Relaxed structures from a DFT study of the reaction Y-O-H* + Ti(OMe)4 → Y-O-Ti(OMe)3* + MeOH (next cycle's ligand exchange; following O-H* + YCp3 → O-Y(C5H5)2* + CpH and then O-Y(C5H5)2* + H2O → O-Y(C5H5)(OH)* + CpH and then O-Y(C5H5)(OH)* + H2O → O-Y(OH)2* + CpH; the grafted Y is bonded to three O and one OH of the surface) on α-cristobalite SiO2(101) with 4.9 single silanols per nm²

They can include metastable forms, forms that only their symmetry keeps from distorting, and reference structures, such as a clean host or a free molecule. Many lattices were held, and may come from another functional. Learned potentials proposed many of the starting structures, and made any amorphous part.

A slab (3 C, 25 H, 69 O, 32 Si, 1 Ti and 1 Y atoms), relaxed in r2SCAN+rVV10 with the first 40 atoms held:
131
Lattice="12.8567 0 0 -2.0524 12.6918 0 0 0 27.5" pbc="T T F"
H 7.08 2.814 6
H 3.353 5.987 6
H -0.375 9.16 6
H 8.755 12.333 6
H 1.73 0.184 6.474
H 10.859 3.357 6.474
H 7.132 6.53 6.474
H 3.405 9.703 6.474
O 5.86 1.102 7.332
O 2.133 4.275 7.332
O 11.262 7.448 7.332
O 7.535 10.621 7.332
Si 6.589 2.542 7.355
Si 2.862 5.715 7.355
Si -0.866 8.888 7.355
Si 8.264 12.061 7.355
Si 2.254 0.294 7.843
O 9.266 0.518 7.774
Si 11.383 3.467 7.843
O 5.539 3.691 7.774
Si 7.656 6.64 7.843
O 1.812 6.864 7.774
Si 3.929 9.813 7.843
O 10.942 10.037 7.774
O 0 2.816 7.898
O 9.129 5.989 7.898
O 5.402 9.162 7.898
O 1.675 12.335 7.898
Si 5.232 0.017 8.345
O 2.383 1.84 8.29
Si 1.505 3.19 8.345
O 11.512 5.013 8.29
Si 10.634 6.363 8.345
O 7.785 8.186 8.29
Si 6.907 9.536 8.345
O 4.058 11.358 8.29
O 7.806 2.577 8.414
O 4.078 5.75 8.414
O 0.351 8.923 8.414
O 9.48 12.096 8.414
Si 5.38 4.897 8.845
Si 1.651 8.065 8.85
Si 9.104 1.72 8.852
O 10.409 2.672 8.868
O 6.683 5.851 8.863
O 2.954 9.02 8.865
Si 10.776 11.237 8.855
O -0.776 12.191 8.866
O 5.288 0.636 9.837
O 10.666 6.991 9.832
O 6.925 10.204 9.814
O 1.521 3.766 9.858
O 5.188 4.339 10.34
O 1.463 7.455 10.333
O 10.537 10.664 10.346
O 8.888 1.159 10.354
Si 4.525 0.435 11.242
O 9.231 5.281 11.219
O 5.464 8.523 11.189
Si 6.254 9.933 11.247
O 1.656 11.736 11.204
O 0.033 2.154 11.345
Si 0.89 3.536 11.326
Si 10.001 6.708 11.269
O 3.607 1.719 11.537
O -0.113 4.777 11.633
O 8.961 7.894 11.617
O 5.217 11.124 11.608
Si 9.364 1.329 11.891
Si 5.659 4.574 11.867
Si 1.952 7.735 11.852
Si 11.049 10.817 11.877
O -0.339 10.188 12.034
O 10.82 0.681 12.113
O 7.123 3.922 12.099
O 3.415 7.102 12.119
O 5.825 6.141 12.242
O 2.072 9.304 12.153
O 9.488 2.885 12.328
Si 4.957 7.499 12.347
O -1.718 12.371 12.318
Si 12.367 1.059 12.423
Si 8.665 4.277 12.363
O 11.148 6.695 12.412
O 7.421 9.929 12.368
Si 1.189 10.658 12.359
O 5.648 0.389 12.452
O 2.014 3.527 12.483
Si -0.324 5.925 12.75
Si 8.724 9.04 12.74
Si 4.968 12.245 12.739
O 8.276 0.563 12.827
Si 3.406 2.733 12.819
O 4.591 3.857 12.818
O 0.901 6.97 12.829
O 10.01 10.013 12.834
O 8.848 5.001 13.822
O 5.166 8.229 13.795
O 1.411 11.275 13.792
O -0.254 1.601 13.943
H -0.381 2.542 14.111
H 6.074 8.226 14.135
O 3.415 1.938 14.18
H 9.722 4.921 14.224
O -0.542 5.193 14.201
O 8.344 8.33 14.16
H 4.686 10.583 14.24
O 4.621 11.547 14.18
H 8.628 7.414 14.27
H 7.784 2.458 14.641
H 6.188 3.249 14.712
Y 4.381 0.137 14.918
H 0.077 5.419 14.899
H 1.726 0.869 15.247
C 6.893 2.615 15.256
O 6.279 1.365 15.545
H 7.117 11.009 15.506
H -0.397 12.111 15.767
O 2.15 0.242 15.857
H 7.187 3.123 16.181
H 5.928 10.038 16.414
C 6.675 10.84 16.497
O 3.103 12.095 16.833
O 6.111 12.021 16.991
Ti 6.621 0.281 17.096
H 7.469 10.496 17.171
O 6.592 1.361 18.55
H 5.516 2.974 19.235
H 4.675 1.408 19.345
C 5.649 1.904 19.438
H 6.001 1.792 20.469

A slab (3 C, 25 H, 69 O, 32 Si, 1 Ti and 1 Y atoms), relaxed in r2SCAN+rVV10 with the first 40 atoms held:
131
Lattice="12.8567 0 0 -2.0524 12.6918 0 0 0 27.5" pbc="T T F"
H 7.08 2.814 6
H 3.353 5.987 6
H -0.375 9.16 6
H 8.755 12.333 6
H 1.73 0.184 6.474
H 10.859 3.357 6.474
H 7.132 6.53 6.474
H 3.405 9.703 6.474
O 5.86 1.102 7.332
O 2.133 4.275 7.332
O 11.262 7.448 7.332
O 7.535 10.621 7.332
Si 6.589 2.542 7.355
Si 2.862 5.715 7.355
Si -0.866 8.888 7.355
Si 8.264 12.061 7.355
Si 2.254 0.294 7.843
O 9.266 0.518 7.774
Si 11.383 3.467 7.843
O 5.539 3.691 7.774
Si 7.656 6.64 7.843
O 1.812 6.864 7.774
Si 3.929 9.813 7.843
O 10.942 10.037 7.774
O 0 2.816 7.898
O 9.129 5.989 7.898
O 5.402 9.162 7.898
O 1.675 12.335 7.898
Si 5.232 0.017 8.345
O 2.383 1.84 8.29
Si 1.505 3.19 8.345
O 11.512 5.013 8.29
Si 10.634 6.363 8.345
O 7.785 8.186 8.29
Si 6.907 9.536 8.345
O 4.058 11.358 8.29
O 7.806 2.577 8.414
O 4.078 5.75 8.414
O 0.351 8.923 8.414
O 9.48 12.096 8.414
Si 9.106 1.722 8.848
Si 5.381 4.895 8.842
O 10.41 2.674 8.867
O 6.68 5.854 8.862
Si 1.65 8.063 8.85
O 2.952 9.02 8.865
Si 10.776 11.237 8.855
O -0.775 12.191 8.867
O 5.289 0.636 9.833
O 10.682 7.011 9.821
O 6.877 10.198 9.827
O 1.526 3.762 9.861
O 5.211 4.297 10.324
O 1.46 7.438 10.326
O 8.907 1.162 10.351
O 10.535 10.674 10.35
Si 4.514 0.439 11.228
O 9.223 5.314 11.179
O 1.654 11.736 11.22
Si 0.907 3.534 11.335
Si 10.01 6.73 11.253
O 5.441 8.573 11.285
Si 6.25 9.968 11.298
O 0.063 2.145 11.362
O 3.593 1.724 11.509
O -0.105 4.766 11.643
O 8.977 7.92 11.6
O 5.255 11.179 11.723
Si 5.694 4.562 11.843
Si 1.965 7.71 11.842
Si 9.398 1.373 11.876
Si 11.06 10.814 11.877
O -0.331 10.175 12.016
O 10.837 0.688 12.118
O 7.159 3.914 12.102
O 3.419 7.059 12.096
O 2.086 9.284 12.122
O 5.853 6.137 12.155
O 9.561 2.934 12.275
Si 8.7 4.303 12.335
Si 1.2 10.626 12.349
O -1.699 12.365 12.337
O 5.624 0.411 12.442
Si 12.385 1.054 12.437
O 11.157 6.698 12.395
Si 4.956 7.466 12.373
O 7.455 9.951 12.379
O 2.036 3.533 12.491
Si -0.322 5.924 12.747
Si 8.744 9.044 12.744
O 8.285 0.681 12.832
Si 3.435 2.741 12.795
O 4.627 3.852 12.803
O 0.906 6.966 12.827
O 10.033 10.014 12.847
Si 4.985 12.347 12.802
O 8.905 5.038 13.784
O 1.403 11.206 13.807
O 5.118 8.032 13.88
O -0.25 1.594 13.961
O 3.487 1.924 14.149
H -0.355 2.539 14.122
H 9.777 4.946 14.186
O -0.549 5.192 14.197
H 8.633 7.386 14.236
H 6.014 8.189 14.205
O 8.387 8.317 14.157
O 4.605 11.884 14.307
H 7.065 2.5 14.679
Y 4.415 0.127 14.823
H 0.003 5.488 14.926
H 5.28 11.959 15.109
H -0.176 11.896 15.155
H 1.652 0.711 15.325
H 7.743 11.508 15.43
H 7.167 4.045 15.533
H 9.775 0.587 15.628
C 6.772 3.027 15.601
H 5.675 3.084 15.637
O 0.092 12.655 15.697
C 7.433 12.327 16.089
O 6.029 12.264 16.286
O 5.362 0.283 16.745
O 7.293 2.386 16.745
H 7.957 12.219 17.044
Ti 6.949 0.698 17.325
O 7.234 0.536 19.099
H 3.602 12.512 20.23
C 6.717 0.074 20.318
H 5.21 11.873 20.643
H 6.83 0.847 21.086

A slab (3 C, 25 H, 69 O, 32 Si, 1 Ti and 1 Y atoms), relaxed in r2SCAN+rVV10 with the first 40 atoms held:
131
Lattice="12.8567 0 0 -2.0524 12.6918 0 0 0 27.5" pbc="T T F"
H 7.08 2.814 6
H 3.353 5.987 6
H -0.375 9.16 6
H 8.755 12.333 6
H 1.73 0.184 6.474
H 10.859 3.357 6.474
H 7.132 6.53 6.474
H 3.405 9.703 6.474
O 5.86 1.102 7.332
O 2.133 4.275 7.332
O 11.262 7.448 7.332
O 7.535 10.621 7.332
Si 6.589 2.542 7.355
Si 2.862 5.715 7.355
Si -0.866 8.888 7.355
Si 8.264 12.061 7.355
Si 2.254 0.294 7.843
O 9.266 0.518 7.774
Si 11.383 3.467 7.843
O 5.539 3.691 7.774
Si 7.656 6.64 7.843
O 1.812 6.864 7.774
Si 3.929 9.813 7.843
O 10.942 10.037 7.774
O 0 2.816 7.898
O 9.129 5.989 7.898
O 5.402 9.162 7.898
O 1.675 12.335 7.898
Si 5.232 0.017 8.345
O 2.383 1.84 8.29
Si 1.505 3.19 8.345
O 11.512 5.013 8.29
Si 10.634 6.363 8.345
O 7.785 8.186 8.29
Si 6.907 9.536 8.345
O 4.058 11.358 8.29
O 7.806 2.577 8.414
O 4.078 5.75 8.414
O 0.351 8.923 8.414
O 9.48 12.096 8.414
Si 9.108 1.722 8.845
Si 5.379 4.894 8.845
O 10.408 2.678 8.867
O 6.68 5.851 8.864
Si 1.649 8.064 8.857
O 2.954 9.018 8.864
Si 10.778 11.236 8.853
O -0.776 12.192 8.866
O 5.281 0.634 9.838
O 1.536 3.791 9.848
O 10.654 7.02 9.817
O 6.894 10.182 9.829
O 8.925 1.147 10.346
O 5.199 4.291 10.326
O 1.45 7.476 10.347
O 10.547 10.654 10.341
Si 4.502 0.421 11.231
O 9.16 5.38 11.21
O 1.665 11.707 11.206
O 0.017 2.174 11.265
Si 0.869 3.558 11.298
Si 9.969 6.785 11.251
O 5.409 8.579 11.29
Si 6.226 9.97 11.28
O 3.563 1.691 11.524
O -0.125 4.798 11.609
O 8.957 7.996 11.591
O 5.233 11.21 11.62
Si 9.384 1.402 11.873
Si 5.646 4.558 11.855
Si 1.914 7.724 11.885
Si 11.05 10.853 11.871
O 7.118 3.942 12.145
O 3.375 7.085 12.138
O -0.352 10.213 12.074
O 10.823 0.752 12.193
O 9.512 2.969 12.23
O 5.783 6.133 12.168
O 2.033 9.29 12.22
O -1.695 12.425 12.233
Si 12.388 1.106 12.386
Si 8.662 4.34 12.351
O 11.122 6.765 12.385
Si 4.915 7.481 12.388
O 7.398 9.987 12.397
Si 1.181 10.663 12.391
O 5.618 0.412 12.454
O 1.98 3.511 12.477
Si -0.393 5.928 12.738
Si 8.717 9.112 12.744
Si 4.987 12.337 12.74
O 8.273 0.683 12.818
Si 3.375 2.716 12.795
O 4.58 3.816 12.803
O 0.853 6.948 12.839
O 9.986 10.106 12.842
O 8.908 5.012 13.822
O 1.41 11.346 13.801
O -0.225 1.739 13.875
O 5.12 8.053 13.888
H 9.834 5.017 14.113
H 0.688 1.659 14.181
O 3.348 1.905 14.161
O -0.76 5.202 14.157
H 6.028 8.206 14.182
O 8.371 8.383 14.161
O 4.65 11.745 14.217
H -0.356 4.34 14.313
H 8.698 7.484 14.283
H 7.722 2.516 14.6
H 6.232 3.471 14.782
Y 4.512 0.142 14.856
H 5.34 11.741 14.946
H 7.837 12.587 15.173
C 6.92 2.792 15.289
O 6.205 1.628 15.699
H 2.704 1.668 16.079
H 7.353 3.305 16.155
H 7.932 11.155 16.225
C 7.553 12.179 16.15
O 6.144 12.176 16.284
O 2.819 0.775 16.445
H 10.075 0.095 16.931
O 3.29 12.177 16.852
Ti 6.768 0.409 17.042
H 3.145 0.844 17.349
O 6.993 1.192 18.658
C 6.335 1.397 19.882
H 5.81 2.359 19.872
H 5.608 0.601 20.081
H 7.064 1.413 20.699

A slab (3 C, 25 H, 69 O, 32 Si, 1 Ti and 1 Y atoms), relaxed in r2SCAN+rVV10 with the first 40 atoms held:
131
Lattice="12.8567 0 0 -2.0524 12.6918 0 0 0 27.5" pbc="T T F"
H 7.08 2.814 6
H 3.353 5.987 6
H -0.375 9.16 6
H 8.755 12.333 6
H 1.73 0.184 6.474
H 10.859 3.357 6.474
H 7.132 6.53 6.474
H 3.405 9.703 6.474
O 5.86 1.102 7.332
O 2.133 4.275 7.332
O 11.262 7.448 7.332
O 7.535 10.621 7.332
Si 6.589 2.542 7.355
Si 2.862 5.715 7.355
Si -0.866 8.888 7.355
Si 8.264 12.061 7.355
Si 2.254 0.294 7.843
O 9.266 0.518 7.774
Si 11.383 3.467 7.843
O 5.539 3.691 7.774
Si 7.656 6.64 7.843
O 1.812 6.864 7.774
Si 3.929 9.813 7.843
O 10.942 10.037 7.774
O 0 2.816 7.898
O 9.129 5.989 7.898
O 5.402 9.162 7.898
O 1.675 12.335 7.898
Si 5.232 0.017 8.345
O 2.383 1.84 8.29
Si 1.505 3.19 8.345
O 11.512 5.013 8.29
Si 10.634 6.363 8.345
O 7.785 8.186 8.29
Si 6.907 9.536 8.345
O 4.058 11.358 8.29
O 7.806 2.577 8.414
O 4.078 5.75 8.414
O 0.351 8.923 8.414
O 9.48 12.096 8.414
Si 9.108 1.722 8.845
Si 5.38 4.894 8.844
O 10.408 2.677 8.867
O 6.68 5.852 8.864
Si 1.649 8.064 8.857
O 2.954 9.018 8.864
Si 10.778 11.236 8.853
O -0.776 12.192 8.866
O 5.281 0.635 9.838
O 1.536 3.79 9.849
O 10.653 7.02 9.818
O 6.895 10.18 9.829
O 8.92 1.146 10.344
O 5.201 4.288 10.324
O 1.451 7.476 10.347
O 10.547 10.655 10.342
Si 4.502 0.423 11.231
O 9.159 5.383 11.212
O 1.664 11.709 11.206
O 0.015 2.178 11.269
Si 0.87 3.56 11.3
Si 9.969 6.787 11.253
O 5.407 8.583 11.294
Si 6.226 9.972 11.28
O 3.565 1.694 11.524
O -0.121 4.802 11.61
O 8.959 7.999 11.594
O 5.235 11.215 11.614
Si 9.383 1.401 11.871
Si 5.648 4.559 11.853
Si 1.915 7.727 11.885
Si 11.051 10.855 11.87
O 7.119 3.943 12.147
O 3.375 7.086 12.14
O -0.351 10.214 12.073
O 10.821 0.749 12.183
O 9.514 2.969 12.224
O 5.784 6.135 12.16
O 2.035 9.293 12.218
O -1.694 12.428 12.233
Si 12.384 1.106 12.385
Si 8.664 4.34 12.352
O 11.122 6.766 12.386
Si 4.916 7.481 12.389
O 7.398 9.99 12.398
Si 1.181 10.665 12.39
O 5.617 0.412 12.454
O 1.981 3.512 12.479
Si -0.392 5.931 12.739
Si 8.717 9.117 12.745
Si 4.987 12.339 12.738
O 8.271 0.687 12.818
Si 3.377 2.719 12.795
O 4.58 3.821 12.802
O 0.853 6.953 12.84
O 9.986 10.111 12.843
O 8.912 5.006 13.824
O 1.41 11.346 13.8
O -0.241 1.734 13.878
O 5.124 8.043 13.892
H 9.838 5.011 14.114
H 0.662 1.631 14.205
O 3.36 1.909 14.162
O -0.757 5.206 14.159
H 6.032 8.199 14.183
O 8.371 8.391 14.164
O 4.652 11.739 14.212
H -0.346 4.349 14.321
H 8.714 7.499 14.296
H 7.759 2.539 14.655
H 6.23 3.446 14.739
Y 4.517 0.137 14.858
H 5.349 11.731 14.934
C 6.912 2.8 15.296
H 7.919 12.624 15.31
O 6.214 1.622 15.693
H 2.724 1.684 16.018
H 7.281 3.344 16.172
H 7.901 11.075 16.185
C 7.564 12.116 16.215
O 6.151 12.157 16.273
O 2.819 0.808 16.433
O 3.299 12.168 16.847
Ti 6.78 0.398 17.03
H 8.006 12.606 17.088
H 3.129 0.918 17.338
O 7.051 1.174 18.639
C 6.521 1.378 19.921
H 6.153 2.405 20.017
H 5.695 0.687 20.125
H 7.3 1.219 20.675

A slab (3 C, 25 H, 69 O, 32 Si, 1 Ti and 1 Y atoms), relaxed in r2SCAN+rVV10 with the first 40 atoms held:
131
Lattice="12.8567 0 0 -2.0524 12.6918 0 0 0 27.5" pbc="T T F"
H 7.08 2.814 6
H 3.353 5.987 6
H -0.375 9.16 6
H 8.755 12.333 6
H 1.73 0.184 6.474
H 10.859 3.357 6.474
H 7.132 6.53 6.474
H 3.405 9.703 6.474
O 5.86 1.102 7.332
O 2.133 4.275 7.332
O 11.262 7.448 7.332
O 7.535 10.621 7.332
Si 6.589 2.542 7.355
Si 2.862 5.715 7.355
Si -0.866 8.888 7.355
Si 8.264 12.061 7.355
Si 2.254 0.294 7.843
O 9.266 0.518 7.774
Si 11.383 3.467 7.843
O 5.539 3.691 7.774
Si 7.656 6.64 7.843
O 1.812 6.864 7.774
Si 3.929 9.813 7.843
O 10.942 10.037 7.774
O 0 2.816 7.898
O 9.129 5.989 7.898
O 5.402 9.162 7.898
O 1.675 12.335 7.898
Si 5.232 0.017 8.345
O 2.383 1.84 8.29
Si 1.505 3.19 8.345
O 11.512 5.013 8.29
Si 10.634 6.363 8.345
O 7.785 8.186 8.29
Si 6.907 9.536 8.345
O 4.058 11.358 8.29
O 7.806 2.577 8.414
O 4.078 5.75 8.414
O 0.351 8.923 8.414
O 9.48 12.096 8.414
Si 5.38 4.897 8.849
Si 9.106 1.72 8.852
O 10.408 2.675 8.867
O 6.682 5.852 8.864
Si 1.649 8.064 8.854
O 2.954 9.019 8.865
Si 10.777 11.236 8.853
O -0.775 12.19 8.866
O 5.287 0.629 9.84
O 10.652 7.012 9.821
O 6.921 10.196 9.818
O 1.528 3.784 9.851
O 5.193 4.34 10.348
O 1.45 7.468 10.341
O 10.538 10.653 10.339
O 8.911 1.148 10.354
Si 4.511 0.43 11.238
O 9.197 5.332 11.218
O 5.432 8.536 11.202
Si 6.233 9.94 11.246
O 1.656 11.723 11.214
O 0.021 2.156 11.275
Si 0.869 3.544 11.307
Si 9.977 6.754 11.256
O 3.587 1.71 11.522
O -0.124 4.786 11.624
O 8.941 7.948 11.597
O 5.204 11.147 11.586
Si 9.364 1.361 11.893
Si 5.638 4.579 11.884
Si 1.91 7.727 11.874
Si 11.038 10.84 11.87
O 7.111 3.963 12.15
O 3.381 7.109 12.138
O -0.359 10.203 12.063
O 10.817 0.733 12.18
O 2.035 9.296 12.195
O 9.468 2.923 12.286
O 5.777 6.148 12.259
O -1.71 12.405 12.257
Si 12.378 1.095 12.4
Si 8.662 4.32 12.371
O 11.132 6.763 12.386
Si 4.919 7.511 12.359
O 7.385 9.95 12.382
Si 1.171 10.662 12.38
O 5.634 0.402 12.455
O 1.983 3.506 12.48
Si -0.386 5.924 12.747
Si 8.706 9.078 12.736
Si 4.97 12.266 12.718
O 8.265 0.593 12.818
Si 3.377 2.715 12.81
O 4.573 3.828 12.821
O 0.861 6.948 12.835
O 9.978 10.069 12.831
O 8.907 5.023 13.828
O 5.14 8.249 13.804
O 1.399 11.305 13.806
O -0.254 1.735 13.882
H 9.825 5.002 14.141
H 6.051 8.236 14.134
H 0.646 1.677 14.231
O 3.354 1.889 14.16
O -0.752 5.226 14.176
O 8.344 8.359 14.156
H 4.673 10.596 14.216
O 4.624 11.562 14.161
H 8.666 7.457 14.281
H -0.306 4.4 14.392
H 6.312 3.254 14.637
H 7.926 2.509 14.755
Y 4.466 0.167 14.865
C 6.971 2.654 15.267
H 7.211 11.05 15.328
O 6.358 1.393 15.522
H 0.159 11.584 15.885
H 7.147 3.191 16.205
H 6.144 10.026 16.323
C 6.841 10.874 16.345
O 0.574 12.331 16.338
O 6.22 12.028 16.842
O 3.2 12.096 16.816
Ti 6.744 0.274 17.035
H 7.691 10.603 16.98
H 1.157 11.95 17.019
O 6.805 1.287 18.537
H 8.795 1.309 19.138
C 7.806 1.669 19.448
H 7.839 2.761 19.525
H 7.583 1.262 20.441
